Calculated properties

compound & space group & case & functional & result \\
\hline
ZrZn₂Ga & #139 & - & OFR2 & density of states within about 0.2 eV of the Fermi energy 0.545 states/eV per atom; average electron speed at the Fermi level 5.825 10⁵ m/s \\
Rh & P63/mmc & - & LDA & density of states within about 0.2 eV of the Fermi energy 1.408 states/eV per atom; average electron speed at the Fermi level 4.323 10⁵ m/s \\
rock-salt ZrC & Fm-3m & - & HSE06 & density of states within about 0.2 eV of the Fermi energy 0.105 states/eV per atom \\
V₂Fe & #164 & at 2.5 GPa & WC & density of states within about 0.2 eV of the Fermi energy 0.597 states/eV per atom \\
NiSe₂ & #164 & -2.4% biaxial strain in the (0001) plane & vdW-DF-cx & density of states within about 0.2 eV of the Fermi energy 0.546 states/eV per atom; average electron speed at the Fermi level 4.963 10⁵ m/s; energy relative to the unstrained structure 10.77 meV/atom; average in-plane stress (σxx + σyy)/2 (tensile > 0) -4.079 GPa \\
CoGe & #62 & -2% biaxial strain in the (010) plane & MS-B86bl & density of states within about 0.2 eV of the Fermi energy 0.760 states/eV per atom \\
LaGeS & #129 & - & PBEsol & density of states within about 0.2 eV of the Fermi energy 0.480 states/eV per atom; unscreened plasma energy averaged over polarisation directions 5.043 eV; ab-plane unscreened plasma frequency 6.098 eV; ħω_p,c 1.380 eV; bulk resistivity × MFP, directional mean 15.77 10⁻¹⁶ Ω m²; ρ0λ within the basal plane 11.08 10⁻¹⁶ Ω m² \\
PdNiInSn & #216 & - & revTPSS & density of states within about 0.2 eV of the Fermi energy 0.308 states/eV per atom; average electron speed at the Fermi level 8.587 10⁵ m/s \\